At the DFT-r2SCAN level, a (101) slab of Sr2NbO4 [I4/mmm, tetragonal] shows a specific surface energy of 0.87 J/m².

At the DFT-r2SCAN level, a (20-25) slab of Y4Ti3SnO14 [R-3m, rhombohedral] shows a specific surface energy of 1.36 J/m².

At the DFT-r2SCAN level, a (131) slab of Y6GaSe5 [C2/m, monoclinic] shows a specific surface energy of 0.66 J/m².

According to DFT-r2SCAN, a (011) slab of CuGaSeS [I212121, orthorhombic] has a specific surface energy of 0.50 J/m².

According to DFT-r2SCAN, the (103) surface of Fe3GaAl2 [Pmmm] has a specific surface energy of 1.93 J/m².

According to DFT-PBEsol, a (010) slab of orthorhombic Mo2NiB2 (no spin) has a specific surface energy of 3.40 J/m².

According to r2SCAN+rVV10, the (01-1) surface of AgZn3InS5 [P1] has a specific surface energy of 0.59 J/m².

According to DFT-r2SCAN, a (001) slab of La17MnSn6O36 [P1, triclinic] (remark: perhaps lowered by a distortion) has a specific surface energy of 0.59 J/m².

According to DFT-r2SCAN, a (301) slab of Lu2Cu2Sn [P4/mbm, tetragonal] has a specific surface energy of 1.33 J/m².

At the DFT-r2SCAN level, the (100) surface of NbBe8Sn7As16 [I-4] shows a specific surface energy of 0.83 J/m².

At the DFT-r2SCAN level, a (116) slab of Mn2Pd7Sn3 [I4/mmm, tetragonal] shows a specific surface energy of 1.12 J/m².

According to DFT-r2SCAN, a (131) slab of Tb6PdSe5 [C2/m, monoclinic] has a specific surface energy of 0.70 J/m².